Task: estimate the PET-MAD-S 1.6 (machine-learned potential) result for LiAg<sub>3</sub>Pd<sub>2</sub>H<sub>4</sub> (space group Amm2) (remark: doubtful: the cell and its end members may not have kept one structure).
Answer: ΔH<sub>mix</sub> relative to Li<sub>2</sub>PdH<sub>2</sub> (I4/mmm) and Ag<sub>2</sub>PdH<sub>2</sub> (I4/mmm) -0.694 meV atom⁻¹